Simulation summary

[vdW-DF2] MgInFeCl₆ (P312): net magnetic moment = 0.45 μB/atom
[PBEsol+D3(BJ)] Na5InF8 (I-4): energy relative to the R-3m structure = -28.49 meV/atom
[PET-OMAD-S (machine-learned potential)] GaAl₅As₆ (Pmm2), (001) biaxial strain, ε = +2.4%: energy relative to the unstrained cell = 7.718 meV/atom, mean in-plane stress, positive in tension = 2.200 GPa
[LDA] K₂CdSn (Cmcm): volume = 33.8 Å³/atom
[PET-OMat-S (machine-learned potential)] Ti₃NbCoAl₅ (P4mm): elastic constant C44 = 111.0 GPa, Poisson's ratio (Hill average) = 0.257, longitudinal speed of sound in a polycrystal = 6.870 km/s, transverse speed of sound in a polycrystal = 3.929 km/s, elastic Debye temperature = 521.8 K
[PBEsol] ScGa₂AlN₄ (Pm), +4.5% shear deformation between [100] and [010]: energy relative to the unstrained cell = 5.721 meV/atom, shear stress = 3.429 GPa
[optB88-vdW] Ru₅CoNi₂ (I4/mmm), under 16 GPa pressure: density of states within about 0.2 eV of the Fermi level = 1.135 states/eV per atom, spin polarisation near the Fermi level = -5.05 %, largest spin moment on one atom = 1.020 μB
[r2SCAN] RhPtNiGa (F-43m), +1.5% biaxial strain in the (110) plane: mean in-plane stress, positive in tension = 3.857 GPa
[PBEsol] Ti3NiTe6 (R-3): volume = 22.7 Å³/atom
[HISS] La₂Pd₄Al₃Si (P4̄m2), cell parameters taken from La₂Pd₄Ga₃Si (remark: doubtful): density of states within about 0.2 eV of the Fermi level = 0.435 states/eV per atom
[MACE-MPA-0 (machine-learned potential)] CoAu3 (I4/mmm) (remark: not the ground state): shear modulus (Hill average) = 30.92 GPa, Young's modulus (Hill average) = 86.62 GPa, elastic constant C11 = 163.8 GPa, elastic constant C12 = 135.0 GPa, elastic constant C13 = 131.9 GPa, elastic constant C33 = 183.2 GPa
[r2SCAN] Ni₃AuC (Pm3̄m): density of states within about 0.2 eV of the Fermi level = 0.649 states/eV per atom, spin polarisation near the Fermi level = 16.33 %, shear modulus (Hill average) = 71.75 GPa, Young's modulus (Hill average) = 194.4 GPa, elastic constant C11 = 355.1 GPa, elastic constant C12 = 156.2 GPa
[optB88-vdW] ZrNbSiGe (Pmmm), (100)-plane biaxial strain: +1%, cell clamped out of plane: density of states within about 0.2 eV of the Fermi level = 0.580 states/eV per atom, mean Fermi velocity = 5.280 10⁵ m/s
[r2SCAN] CaCuSbTe₃ (P2₁/m): volume = 29.6 Å³/atom
[SevenNet-0 (machine-learned potential)] CoNi₂Si₃ (P4/mmm) (remark: doubtful: it relaxed to a cell whose proportions differ from the given one's by over 8%): formation energy = -0.37 eV/atom
[BEEF-vdW] lutetium monotelluride (P6₃/mmc): density of states within about 0.2 eV of the Fermi level = 0.395 states/eV per atom